First-principles data

formula; symmetry; system; functional; remark; magnetic moment [Bohr magnetons per atom]
tetragonal Mn2FePtPd2; P4mm; uniaxial [110] strain of +3%, laterally clamped; LDA (VWN); not the ground state; 2.03
tetragonal Zr2VMnGe2; P-4m2; -; LDA; -; 0.17
orthorhombic HfFe5B2; Immm; -; MS-B86bl; -; 1.25
cubic TmCd3; Pm-3m; -; HSE06; -; 0.28